Simulation summary

Compound & Symmetry & Case & Theory & Defect formation enthalpy ΔH$_{f}$ [eV] \\
\hline
Mn$_{2}$InN & P6$_{3}$/mmc & neutral In vacancy (VIn), In-rich limit & DFT (PBEsol) & 0.9 \\
4H-SiC & P63mc & neutral Si vacancy, Si-rich & r2SCAN meta-GGA & 7.6 \\
Ba$_{4}$Sr$_{4}$Bi$_{3}$SbTe$_{2}$ & C2 & neutral Te vacancy (VTe), Te-rich limit & r2SCAN+rVV10 & 4.6 \\
Ca$_{2}$AuSi$_{3}$ & Fmmm & neutral Ca vacancy (VCa), Ca-rich limit & r2SCAN meta-GGA & 3.4 \\
Li2Ag8Pb5Mg5S20 & I-4 & neutral Ag vacancy, Ag-rich & r2SCAN+rVV10 & 1.0 \\
Ag$_{4}$GaTa$_{3}$O$_{12}$ & R-3 & neutral O vacancy (VO), O-rich limit & r2SCAN meta-GGA & 1.1 \\
MnRu$_{2}$Ga$_{3}$ & P-3m1 & neutral Mn vacancy (VMn), Mn-rich limit & r2SCAN meta-GGA & 0.3 \\
Ba8Co5Ge7O28 & P1 & neutral O vacancy, O-rich & r2SCAN+U & 2.4 \\